Simulation summary

AlGaPSb (#6), N dopant on a P site (NP) (site 1 of 2), 1/8 substitution
functional: DFT-HSE06
remark: doubtful: it includes the strain energy of another functional's geometry
substitutional energy: 1.09 eV

CaMg8 (I4/mmm), Cd substituting for Mg (next to 1 Ca and 11 Mg), 1 in 24
functional: r2SCAN+D3(BJ)
substitutional energy: -0.30 eV

LaBaO (#129), Se dopant on an O site (SeO), 1/8 substitution
functional: r2SCAN+rVV10
remark: doubtful: a reported test of magnetic order or of stability may not show what is said of it
substitutional energy: 1.93 eV

Ge₂Sb₄Se₃Te₅ (#8), P dopant on a Se site (PSe) (next to 3 Sb), 1/9 substitution
functional: DFT (LDA)
remark: doubtful: it includes the strain energy of another functional's geometry
substitutional energy: 0.73 eV

CuKCs₄O₂Se (#123), Br dopant on a Se site (BrSe), 1/4 substitution
functional: r2SCAN+D4
substitutional energy: -0.02 eV

AuRh₃Y₂ (#166), In dopant on an Au site (InAu), 1/4 substitution
functional: r2SCAN+SOC
substitutional energy: 0.13 eV

In₂Ba₄O (#11), C dopant on an O site (CO), 1/4 substitution
functional: SevenNet-l3i5 (machine-learned potential)
substitutional energy: 6.91 eV

AgPt₃Sc₄ (#166), Ti dopant on a Sc site (TiSc) (8-fold site), 1/16 substitution
functional: DFT-HSE06
substitutional energy: 0.96 eV

SrTa2V2O11 (Cm), Zr substituting for V (site 2 of 2), 1 in 4
functional: DFT-PBEsol
substitutional energy: 0.64 eV

YAlGeO5 (Pbam), Bi substituting for Ge, 1 in 4
functional: AM05
remark: doubtful: it includes the strain energy of another functional's geometry
substitutional energy: 4.23 eV

2H-MoTe₂, K dopant on a Mo site (KMo), 1/8 substitution
functional: DFT-r2SCAN
remark: doubtful: it includes the strain energy of another functional's geometry
substitutional energy: 3.57 eV

Ni₃CaSi₂ (#191), Sr dopant on a Ca site (SrCa), 1/6 substitution
functional: DFT (LDA)
remark: doubtful: it includes the strain energy of another functional's geometry
substitutional energy: 0.68 eV

Al₁₆Pt₇Ti₆ (#225), Ga dopant on an Al site (GaAl) (13-fold site), 1/16 substitution
functional: rVV10
remark: doubtful: it includes the strain energy of another functional's geometry
substitutional energy: 0.64 eV

Ti₄O₅ (#87), In dopant on a Ti site (InTi), 1/16 substitution
functional: PET-OMat-S (machine-learned potential)
substitutional energy: 5.16 eV

SnThI₆ (#163), Y dopant on a Th site (YTh), 1/4 substitution
functional: DFT-r2SCAN
substitutional energy: 1.00 eV

Y3Sc2InN6 (Cm), Pb substituting for Y (site 2 of 3), 1 in 6
functional: DFT-r2SCAN
substitutional energy: 6.27 eV

Ruddlesden-Popper ZrBa₂O₄ (#139), Sn dopant on a Zr site (SnZr), 1/5 substitution
functional: DFT-PBEsol
substitutional energy: 5.01 eV

TaSi₂ (#153), Mn dopant on a Ta site (MnTa), 1/9 substitution
functional: DFT-r2SCAN
substitutional energy: 1.72 eV

Ga₃InP₂Sb₂ (#115), Si dopant on a Ga site (SiGa) (next to 4 Sb), 1/12 substitution
functional: DFT-r2SCAN
remark: doubtful
substitutional energy: 1.41 eV

Cs₂SbOF₅ (#107), Rb dopant on a Cs site (RbCs), 1/8 substitution
functional: DFT-HSE06
substitutional energy: 0.13 eV

Sc₂Se₂Te (#71), Sb dopant on a Te site (SbTe), 1/9 substitution
functional: MS-PBEl
remark: doubtful: it includes the strain energy of another functional's geometry
substitutional energy: 1.82 eV

Sc3S4 (P-1), P substituting for S (4-fold site), 1 in 16
functional: DFT-HSE06
substitutional energy: 1.54 eV

Al₂Co₂Si (#164), In dopant on an Al site (InAl), 1/12 substitution
functional: DFT (LDA)
remark: doubtful: it includes the strain energy of another functional's geometry
substitutional energy: 1.27 eV

V₅Se₄ (#87), Lu dopant on a vanadium site (Lu_V) (12-fold site), 1/15 substitution
functional: MS1
remark: doubtful: it includes the strain energy of another functional's geometry
substitutional energy: 1.21 eV

Sb₁₀Se₃ (#166), P dopant on a Se site (PSe) (6-fold site), 1/12 substitution
functional: rVV10
substitutional energy: 0.80 eV

Ca₃BPO₃ (#194), Ge dopant on a B site (GeB), 1/6 substitution
functional: DFT-PBEsol
substitutional energy: 4.21 eV

Mg₂Ge (#157), Pb dopant on a Mg site (PbMg) (4-fold site), 1/18 substitution
functional: DFT (LDA)
remark: doubtful: it includes the strain energy of another functional's geometry
substitutional energy: 1.45 eV

Ag4CdGe2S7 (Cc), Pb substituting for Ge (site 2 of 2), 1 in 4
functional: DFT-HSE06
remark: doubtful: it includes the strain energy of another functional's geometry
substitutional energy: 1.11 eV

CdHg2Te3 (Pm), Tl substituting for Hg (site 3 of 4), 1 in 8
functional: DFT-PBEsol
substitutional energy: 0.49 eV

TaTi₂Sc₃N₆ (#12), W dopant on a Ti site (WTi), 1/6 substitution
functional: MACE-MPA-0 (machine-learned potential)
substitutional energy: 2.99 eV

Sn3PtS7Se (Cm), Sb substituting for Sn (next to 6 S), 1 in 6
functional: MS1
remark: doubtful: it includes the strain energy of another functional's geometry
substitutional energy: 1.22 eV

CdPb₃S₂Te₂ (#6), Ga dopant on a Cd site (GaCd), 1/4 substitution
functional: PET-OMAD-S (machine-learned potential)
substitutional energy: 0.39 eV